DFT results

When P<sub>2</sub>Cl<sub>4</sub> in P-1 is calculated with a fit to the RPA's screening (on r2SCAN's bands), the screening wave vector is 1.24 Å⁻¹.

We ran r2SCAN on the (211) surface plane of C15 CaPt<sub>2</sub> and found that its E<sub>surf</sub> is 1.46 J/m².

We ran r2SCAN on V4AlC3 MAX phase in P63/mmc and found that its net magnetic moment μ is 0.00 μB per atom.

We ran HSE06 on MgZrO<sub>3</sub> in R-3 and found that its E<sub>form</sub> is -3.21 eV/atom.